Simulation summary

HISS run on monoclinic HfO₂ (space group P2₁/c, no. 14), C dopant on an O site (CO), O site in a shell of 4 Hf, mean radius 2.20 Å, charge states +1 and 0 with net moments of 1 μB and 0 μB respectively, the +1 state being metastable (remark: one charge is never the lowest (negative U); such barriers missed their lab check, and real ones can be far lower) finished: classical e⁻ capture barrier (CCD curve crossing, q_initial = +1) = 0.77 eV, Marcus barrier height for electron trapping at the defect with charge +1 = 0.65 eV
r2SCAN run on wurtzite GaN, gallium–nitrogen divacancy (VGa–VN), μ_tot(q = -1) = 1 μB, μ_tot(q = -2) = 0 μB (remark: from an extrapolated curve; such barriers missed their lab check, and real ones can be far lower) finished: classical activation energy for hole capture at charge -2, from the CC diagram = 1.17 eV